First-principles data

compound & symmetry & case & theory & remark & result \\
\hline
Mg1 Mo1 Zr2 & #123 & - & PET-MAD-S 1.6 (machine-learned potential) & - & volume 21.1 Å³ per atom \\
Mg1 Pb2 Se5 Sn2 & #160 & same cell size and shape as MgPb2Sn2S5 & r2SCAN & - & mean distance to the nearest neighbour 2.848 Å; mean distance from the Se site to its 6 nearest neighbours 2.889 Å \\
Mg5Pd4Co & P4/mmm & - & r2SCAN+SOC & - & density of states within about 0.2 eV of the Fermi level 0.360 states/eV per atom \\
Ca1 Cl6 Rb1 Sb1 & #149 & - & PET-OMat-S (machine-learned potential) & without LO-TO splitting & highest zone-center phonon 244 cm⁻¹ \\